r2SCAN+rVV10 gives cubic BaF₂(110) grown on orthorhombic PbBr₂(100) an ideal work of separation of 0.178 J/m^2, a minimum distance across the interface d_min of 3.17 Å and an interface dipole potential of 0.108 eV.